At the r²SCAN + spin-orbit coupling level, CuAl₃As₂Se₂ (space group #115) (remark: The undoped crystal's own electrons and holes change the coefficient by 10 μV/K or more up to 10¹⁸ per cm³ at 900 K, and the second set's often at heavier doping and lower temperature too. Those values hang on the gap, and on giving electrons and holes the same relaxation time. r2SCAN usually makes a gap too narrow. HSE06 gives these bands a gap of 1.97 eV) shows a undoped conductivity over relaxation time (a, 900 K) of 0.0042 ×10¹⁸ per Ω m s and a undoped conductivity over relaxation time (c, 900 K) of 0.0014 ×10¹⁸ per Ω m s.